{"compound": "gas-phase dissociative ionization e⁻ + SiMe3(NEt2) → SiMe3⁺ + NEt2 + 2 e⁻", "method": "B2GP-PLYP-D3(BJ)//ωB97X-D3(BJ)", "remark": "not checked against measurements", "0 K thermochemical threshold energy [eV]": 10.19}
{"compound": "N on O's site in amorphous In-Ga-Zn oxide (In:Ga:Zn = 1:1:2)", "system": "at an O site originally bonded to Zn at 1.92 Å, Zn at 1.95 Å, In at 2.11 Å", "method": "DD-PBE0", "remark": "a learned potential made the glass; not checked against measurements, and a related check on crystals missed; a single hole may be bound too weakly; one site in one model; includes a lasting rearrangement of the glass", "U_eff [eV]": -0.53}
{"compound": "Si(110) slab with H atoms on the remaining surface sites", "system": "band of the Si-H stretch of SiH3 bonded to Si (3 modes per cell) at the reacting site after the step SiH4(g) → SiH3* + H* (at two bonded surface atoms (bare Si and bare Si)), simulation cell of 1.3 nm²", "method": "rev-vdW-DF2", "remark": "the product may have lower forms", "harmonic vibrational frequency (intensity-weighted average) [1/cm]": 2150}
{"compound": "5-atom rhodium cluster adsorbed on the α-cristobalite SiO2(101) surface bearing 2.4 trimethylsiloxy and 2.4 OH groups per nm²", "system": "best structure from the search, no reaction with the substrate", "method": "r²SCAN+rVV10", "remark": "this method missed its lab check; an atom lies within the surface; may include a change of the surface itself; rests on an intact structure that is metastable against reacting with the surface", "E_b = [n E_adatom/slab − E_cluster/slab − (n − 1) E_slab]/n [eV]": 1.33, "energy cost of splitting off one atom as an isolated adatom [eV]": 1.95}
{"compound": "gaseous HfF(NH3)", "system": "name: amminefluorohafnium", "method": "B2GP-PLYP-D3(BJ)//ωB97X-D3(BJ)", "remark": "not checked against measurements; a ground state's spin is unsure; more diffuse functions might bind the anion more", "AEA [eV]": 0.12, "E(neutral) − E(anion) at the anion's equilibrium geometry [eV]": 0.12}
{"compound": "La2Rh2Cd", "space_group": "P4/mbm", "system": "r2SCAN structure", "method": "r2SCAN", "specific Sharvin conductance, (001) plane [×10¹⁵ S/m²]": 0.371, "specific Sharvin conductance, (100) plane [×10¹⁵ S/m²]": 0.289, "specific Sharvin conductance, (110) plane [×10¹⁵ S/m²]": 0.274, "specific Sharvin conductance, (101) plane [×10¹⁵ S/m²]": 0.355, "specific Sharvin conductance, (111) plane [×10¹⁵ S/m²]": 0.344}
{"compound": "F-for-O substitution in amorphous In-Ga oxide with 1 In to every 2 Ga", "system": "at an O site originally bonded to Ga at 1.79 Å, Ga at 1.83 Å", "method": "HSE06", "remark": "a learned potential made the glass; not checked against measurements; one site in one model", "O-vacancy filling reaction energy vs. ½F2 (q_empty = 0, q_filled = +1, E_F at CBM, favorable below zero) [eV]": -3.33, "O-vacancy filling reaction energy vs. ½F2 (q_empty = +2, q_filled = +1, E_F at CBM, favorable below zero) [eV]": -5.77}
{"compound": "B20 cobalt monosilicide", "system": "Co-site Rh (Rh_Co)", "method": "r2SCAN", "remark": "not checked against measurements", "lowest principal elastic dipole moment (positive sign: defect expands the lattice) [eV]": 7.7, "second-largest principal component of the elastic dipole tensor (positive if the defect expands the lattice) [eV]": 7.7, "largest eigenvalue of the defect force-dipole tensor (positive when the defect expands the lattice) [eV]": 9.2}
{"compound": "monoclinic (P21/c) ZrO2 with Yb on 12.5% of the cation sites and compensating vacancies on 3.12% of the O sites", "system": "stress-free, one quasi-random Zr28Yb4O62 cell", "method": "HSE06", "remark": "not checked against measurements; 4f levels left out", "computed bandgap (counting any defect levels) [eV]": 4.96}
{"compound": "aluminum nitride", "system": "Al-site Ru (Ru_Al), charge +1, atom: Al with 4 N at 1.88 to 1.96 Å, 4.8 Å from the defect", "method": "HSE06 ΔSCF on r²SCAN geometries", "remark": "such values missed their lab check, which had only other elements", "Al 2p core-level binding energy shift from the defect-free crystal [eV]": 0.57}
{"compound": "NH adsorbed on amorphous HfO2 with 6.7 OH per nm²", "system": "coverage 0.84 per nm², intact", "method": "RPBE-D3//r²SCAN+rVV10", "remark": "not checked against measurements; one small patch, and a learned potential made the glass; a bond of the surface opens", "E_slab+ads − E_slab − E_ads,free [eV]": -1.99}
{"compound": "LaF3 surface with (0001) orientation", "system": "ligand transfer F* + AlCl(CH3)2 → Cl* + AlF(CH3)2, which hands Cl to a top La atom (originally bonded to 9 F), cell area 1.33 nm²", "method": "r²SCAN+rVV10", "remark": "not checked against measurements", "energy of adsorption before the reaction step (negative if bound) [eV]": -1.94, "reaction energy from the separated reactants to the separated products [eV]": -0.37, "reaction energy from the separated reactants to the adsorbed products, before desorption [eV]": -2.52, "ΔE_des of the gaseous product [eV]": 2.14}